Calculated properties

Within rVV10, C$_{22}$F$_{14}$ [C2/m] (external pressure of 4 GPa) (remark: without LO-TO splitting) is found to have an ω$_{max}$(Γ) of 2259 cm-1.
Within vdW-DF3-opt1, SrCuSi (strontium copper silicide) [P6$_3$/mmc] is found to have a computed E$_g$ of 0.00 eV.